Calculated properties

[SevenNet-0 (machine-learned potential)] AlPtCoMn (F-43m) (remark: without LO-TO splitting): highest-frequency Γ mode without LO–TO splitting = 216 1/cm
[DFT-r2SCAN] Zn₆Zr₂Sc, slab model of the (10-10) surface, t_film ≈ 13 Å, surface ∥ parent {11-20}_hex, Li replacing the outermost Zn: E_vac − EF = 4.00 eV